| formula | space group | case | theory | remark | directional harmonic mean hole mass ⟨1/m_h*⟩⁻¹ [mₑ] |
|---|---|---|---|---|---|
| Mg4Zn3O7 | Cm | +3% uniaxial strain along [001], other dimensions held | DFT (PBEsol) | doubtful | 1.082 |